DFT results

Crystal  Case  Functional  Remark  Aluminum-27 nuclear quadrupole coupling eQV_zz/h [MHz]  Site spin magnetisation (Voronoi-cell integration) [electrons]
theta-Al$_{2}$O$_{3}$  aluminum–oxygen divacancy, charge +2, spin 3/2, on the Al site with 4 O at a mean 1.77 Å and the O site with 3 Al at a mean 1.83 Å, about Cs symmetry, nucleus: Al with 4 O at 1.76 to 1.79 Å, 5.98 Å from the atom with the most spin, mean of 2 alike  PBEsol on HSE06 geometries  the ground state is unsure  -6.72  -0.001